{"formula": "ordered In0.25Ga0.75Te", "sg": "P3m1", "case": "Te_i^0, 32-atom supercell", "xc": "PBE+D3(BJ)", "maximum host-atom displacement [Å]": 1.335}
{"formula": "LaZnPO", "sg": "Pmmn", "case": "neutral O interstitial, under +0.5% of biaxial strain in the (100) plane (on the ordered crystal's own axes), 32-atom cell", "xc": "DFT (PBE)", "maximum host-atom displacement [Å]": 0.428}
{"formula": "ordered Mg0.25Zn0.75O", "sg": "Pm-3m", "case": "F_i^0, 32-atom supercell", "xc": "DFT (PBE)", "maximum host-atom displacement [Å]": 1.820}
{"formula": "ZnO", "sg": "Imm2", "case": "neutral O interstitial, under -4.5% of biaxial strain in the (110) plane, 32-atom cell", "xc": "DFT (PBEsol)", "maximum host-atom displacement [Å]": 0.593}
{"formula": "anticotunnite Na2S", "case": "Na_i^0, 24-atom supercell", "xc": "DFT (PBEsol)", "maximum host-atom displacement [Å]": 0.859}
{"formula": "ringwoodite (Mg2SiO4)", "case": "v_O^0, 28-atom supercell", "xc": "DFT (PBEsol)", "maximum host-atom displacement [Å]": 0.092}
{"formula": "BiPd", "sg": "P63/mmc", "case": "neutral H interstitial, 32-atom cell", "xc": "DFT (PBEsol)", "maximum host-atom displacement [Å]": 0.172}
{"formula": "NbWS3Se", "sg": "P3m1", "case": "neutral O interstitial, 24-atom cell", "xc": "PBE+D3(BJ)", "maximum host-atom displacement [Å]": 0.745}